1. monoclinic Ca2BrCl3 (Pm, No. 6): MS2 (remark: doubtful: it includes the strain energy of another functional's geometry) formation energy per atom -2.49 eV/atom
2. orthorhombic Mo2WTa2 (Fmmm, No. 69): DFT-PBE (remark: doubtful: it includes the strain energy of another functional's geometry) formation energy per atom -0.05 eV/atom
3. MoTaSe4, 2D sheet: DFT-PBEsol formation energy per atom -0.74 eV/atom
4. TiNbAl6 (Cmmm): PET-OMAD-S (machine-learned potential) formation energy per atom -0.41 eV/atom
5. monoclinic Zn2Ge2AsP3 (C2, No. 5): DFT-PBE formation energy per atom -0.21 eV/atom
6. cubic Mg3SrSe4 (Pm-3m, No. 221): rev-vdW-DF2 formation energy per atom -1.33 eV/atom
7. rhombohedral GaScO3 (R32, No. 155): DFT-r2SCAN formation energy per atom -2.93 eV/atom
8. W2MoS6 (Cm), sheet, 1 layer: PBE+D3(BJ) formation energy per atom -0.87 eV/atom
9. orthorhombic MoTiN (Imma, No. 74): optB88-vdW (remark: doubtful: it includes the strain energy of another functional's geometry) formation energy per atom -0.94 eV/atom
10. Cs2Ag2TiTe4 (P42/mcm): DFT (LDA) (remark: doubtful: it includes the strain energy of another functional's geometry) formation energy per atom -0.70 eV/atom
11. Sc3AlGa4S12 (R3): PET-OMat-S (machine-learned potential) formation energy per atom -1.04 eV/atom
12. BaSrBiSb5 (P4/mmm): MACE-MPA-0 (machine-learned potential) formation energy per atom -0.42 eV/atom
13. PdTe2 (Pa-3): DFT (LDA) (remark: doubtful: it includes the strain energy of another functional's geometry) formation energy per atom -0.27 eV/atom; vs experiment: PdTe2 (P-3m1): formation enthalpy -75.75 kJ/mol, or -0.2617 eV/atom (298.15 K, solution calorimetry)
14. orthorhombic PNbO4 (Pna21, No. 33): SevenNet-0 (machine-learned potential) formation energy per atom -2.09 eV/atom
15. Na2IrO3 (C2/m): DFT-PBE formation energy per atom -1.21 eV/atom
16. TaNbWRu9 (P3m1): DFT-PBE (remark: doubtful: it includes the strain energy of another functional's geometry) formation energy per atom -0.10 eV/atom
17. orthorhombic Al6CuPt3Co2 (Pmm2, No. 25): DFT-r2SCAN (remark: doubtful: it includes the strain energy of another functional's geometry) formation energy per atom -0.73 eV/atom
18. RbKTiCl6 (F-43m): PET-MAD-S 1.6 (machine-learned potential) formation energy per atom -2.11 eV/atom
19. Li2GeSeS2 (Cc): DFT-PBEsol (remark: doubtful: it includes the strain energy of another functional's geometry) formation energy per atom -0.85 eV/atom
20. orthorhombic Zn2Ca3BaN4 (Amm2, No. 38): DFT-PBE formation energy per atom -0.54 eV/atom
21. tetragonal Al12W2NbTi (I4/mmm, No. 139): PET-OMat-S (machine-learned potential) formation energy per atom -0.28 eV/atom
22. Hf2Zr2CN3 (R3m): PET-OMAD-S (machine-learned potential) formation energy per atom -1.75 eV/atom
23. orthorhombic HgAg5ScZr (Amm2, No. 38): DFT-r2SCAN formation energy per atom -0.10 eV/atom
24. Ge2BiSb3Te8 (Cm), sheet, 1 layer: DFT-PBEsol (remark: doubtful: it includes the strain energy of another functional's geometry) formation energy per atom -0.08 eV/atom